Computed values

Within DFT-PBEsol, BaSr3O8 (Pmm2, No. 25) is found to have a Ba–neighbour distance averaged over the 8 closest atoms of 2.616 angstrom.